Computed values

tetragonal CoSiZr (No. 129), point defect As(Si), 1 in 8 by DFT-r2SCAN → D(E) averaged from about 0.4 eV below to about 0.4 eV above EF 0.615 states/eV per atom